[r2SCAN meta-GGA] trigonal MgLa₆Ge₂S₁₄ (space group P3, #143): average on-site IFC (La) = 114 N/m, average on-site IFC (Mg) = 81 N/m, average on-site IFC (Ge) = 268 N/m, average on-site IFC (S) = 112 N/m
[r2SCAN meta-GGA] orthorhombic CuAsF₇ (space group Imma, #74): one-dimensional r.m.s. amplitude of vibration of copper atoms at 0 K = 0.046 angstrom, one-dimensional r.m.s. amplitude of vibration of arsenic atoms at 0 K = 0.045 angstrom, one-dimensional r.m.s. amplitude of vibration of fluorine atoms at 0 K = 0.072 angstrom